First-principles data

crystal	symmetry	system	method	remark	result
wurtzite AlN	P6₃mc, No. 186	calcium replacing aluminum (Ca_Al), charge state -1, free-carrier scattering neglected, defect concentration 1 × 10²⁰ cm⁻³, directionally averaged	r2SCAN + T-matrix and Boltzmann transport	this method missed its lab check on dopants that give free carriers; the defect's scattering is probably a little low	phononic thermal conductivity k_ph at 200 K 244 W/m-K; phononic thermal conductivity k_ph at 400 K 124 W/m-K; phononic thermal conductivity k_ph at 600 K 85.8 W/m-K
MoOCl₂* on Mo(321)	-	-	optB88-vdW//rev-vdW-DF2	the same calculation in rev-vdW-DF2 missed its lab check; some starts fell apart, so it may be short-lived	adsorbate binding energy (negative = attractive) -6.18 eV; E_form using solid Mo and HCl, H₂O and H₂ gases as references -5.40 eV
freestanding (100)-oriented tetragonal Hf₀.₅Zr₀.₅O₂ (P42/nmc) thin film with a thickness of 8 cation layers	-	orientation given in the axes of a 3.6 × 3.6 × 5.2 Å cell, Hf planes alternating with Zr planes, 5 H₂O per surface, in-plane cell area 37 Å²	r2SCAN+rVV10	this method missed its lab check; rough, as the bare film leaves this phase	adsorption energy per H₂O relative to the bare film (negative if favorable) -1.113 eV
single Mg_Si defect 0.6 Å beneath the Si-terminated (111) surface of C54-TiSi₂	-	cell edges a₀ < b₀ < c₀, Mg sits off the site in the optimized structure	BEEF-vdW on rescaled rev-vdW-DF2 geometries	the same calculation in rev-vdW-DF2 missed its lab check on pure metals; the clean surface is partly reconstructed	energy to replace one silicon atom with magnesium using the elemental solids as reservoirs 0.73 eV; E_segr from a like site at 4.4 Å depth to this site (negative if exothermic) -0.69 eV
pristine platinum (111) surface	-	one impact of a neutral 4 eV Xe atom, target at 0 K, bombarded at 45° to the normal, line of incidence 1.31 and 1.61 Å from two Pt atoms in the top surface plane, depth zero at the highest host atom, negative on the vacuum side	r2SCAN molecular dynamics	one trajectory, not a mean	potential energy change at 161 fs 1.50 eV; potential energy change at 173 fs 1.45 eV; potential energy change at 245 fs 0.89 eV; potential energy change at 305 fs 0.74 eV; potential energy change at 335 fs 0.54 eV; potential energy change at 407 fs 0.44 eV
gaseous RhH(cod)	-	cod: 1,5-cyclooctadiene	ωB97X-D3(BJ)	-	magnitude of the dipole moment 2.25 D
CuF(a) → Cu(a) + F(a) dissociation step on the Cu(111) facet	-	-	harmonic transition-state theory on RPBE//rev-vdW-DF2	-	log10 k_fwd (s⁻¹) at 200 °C 10.4; log10 k_fwd (s⁻¹) at 300 °C 10.9; log10 k_fwd (s⁻¹) at 400 °C 11.2; log10 of the backward rate constant in site⁻¹ s⁻¹ at 300 °C and unit coverages 12.0; log10 of the reactive sticking probability at 300 °C 0.0
sapphire (Al₂O₃)	-	carbon–zinc complex (C_Al–Zn_Al), charge +2, C1 symmetry, local vibrational mode: the 2nd highest of 3	HSE06 at r2SCAN's lattice	its lab check passed, but had no case like this	wave number within the harmonic approximation 1422 cm^-1
monoclinic HfO₂	P2₁/c, No. 14	silicon–copper complex (Si_Hf–Cuᵢ), lowest-energy structure taken separately for each charge	HSE	not checked against measurements	charge-state +3 relaxation volume, Fermi level pinned to the valence band edge 2.7 Å3; charge-state +3 relaxation volume, Fermi level pinned to the conduction band edge 2.8 Å3; dΔE_f/dε for (001) in-plane biaxial strain (positive in tension), q = +3, ε_F = 0 at the VBM 119 meV/%; strain derivative of the defect formation energy under uniaxial tension along [100], charge state +3, Fermi level at the VBM 76 meV/%
6.25 cat.% La + 6.25 cat.% Al co-doped tetragonal Hf₀.₅Zr₀.₅O₂ (P42/nmc) with compensating O vacancies on 3.12% of O sites	-	fully relaxed, single Hf₁₄Zr₁₄La₂Al₂O₆₂ SQS	LDA	not checked against measurements; the tetragonal cell is distorted, and is tetragonal only on average	minimum pseudocubic lattice parameter 5.061 Å; intermediate pseudocubic lattice constant 5.072 Å; longest edge of the pseudocubic cell 5.091 Å
Cu adatom on free-standing monolayer InSe	-	-	HSE	the same atoms are lower as another defect; not checked against measurements	neutral defect formation energy referenced to fcc Cu 1.96 eV
monoclinic ZrO₂	-	oxygen vacancy defect (Vac_O), charge 0, on the O site with 4 Zr at 2.15 to 2.27 Å, atom: O with 4 Zr at 2.12 to 2.34 Å, 2.5 Å from the defect	HSE06 ΔSCF on r2SCAN geometries	such values missed their lab check	O 1s binding energy shift with respect to the corresponding site in the pristine bulk 0.08 eV; O 1s core-level shift with respect to the site-averaged pristine bulk value 0.33 eV
m-phase ZrO₂ (P21/c) with a silicon content of 6.25% of all cations	-	in-plane cell vectors of the polar phase's (001) plane scaled by -1% biaxial strain, own orientation of lowest energy, one special quasi-random Zr₃₀Si₂O₆₄ cell	HSE06 on r2SCAN+rVV10 geometries	not checked against measurements; the monoclinic phase is strongly distorted	energy difference from the polar Pca2_1 film, E − E_film(Pca2_1) -45.3 meV per formula unit
Co1 Si2	Fm-3m, No. 225	free-standing (111) nanofilm (thickness 1.23 nm), conduction along [10-1] at 300 K, slab of 12 atomic layers cleaved to leave Si 0.77 Å above the underlying Co plane on each face, ordered array of 8.2 F adatoms per nm² on the upper face	r²SCAN	not checked against measurements	ballistic Landauer conductance per width 11.0 G₀/nm; ballistic conductance per unit cross-sectional area 0.696 ×10¹⁵ S/m²; ballistic conductance per unit area relative to bulk 0.871; fraction of bulk conductivity at the same constant scattering time 0.695; ballistic conductance normalised by that of the bare film for the same transport direction 0.813
ytterbium-doped ZrO₂ in the polar Pca2_1 phase, Yb on 6.25% of cation sites with compensating V_O on 1.56% of O sites	-	zero stress, single Zr₃₀Yb₂O₆₃ SQS, single domain, axis 1 ∥ long axis, axis 3 ∥ P (fluorite reference)	HSE	not checked against measurements	e33 -1.16 C m⁻²; e31 -1.56 C m⁻²; e32 -1.61 C m⁻²; e15 -0.24 C m⁻²; e24 0.63 C m⁻²
orthorhombic Hf0.5Zr0.5O2 between TiN(111) electrodes	-	N atom (bonded to 6 Ti at 2.13 to 2.16 Å; 3.0 Å from the defect's centre; 3.5 Å into the electrode from the electrode's outer plane that the polarization points towards) at an N vacancy (3.5 Å into the electrode from the electrode's outer plane that the polarization points towards) in a stack	LAK ΔSCF on r2SCAN geometries	atoms' shifts narrowly missed their lab check; one small model of the interface; the stack's own moments are left out	N 1s chemical shift relative to the same atom in the absence of the defect 0.07 eV